Simulation summary

* InGaZnO4 (amorphous, low density, 5.53 g/cm³), Zn atom (neighbours O at 1.92, 2.03 and 2.06 Å; H at 1.66 Å; nearest metal Ga at 2.94 Å; 1.66 Å from the defect) at an O vacancy holding one H (charge +1; as H on metal; the missing O was bonded to 1 Ga and 2 Zn; nearest metals Ga at 1.7 Å, Zn at 2.0 Å, Ga at 3.0 Å, Zn at 3.1 Å and Ga at 3.7 Å): HSE06 ΔSCF on r2SCAN geometries (remark: not checked against measurements; a learned potential made the glass; without the cell's charged background, about 0.2 eV higher per unit of positive charge) core-level Zn 2p binding-energy shift (relative to its element's mean in the defect-free film) 0.83 eV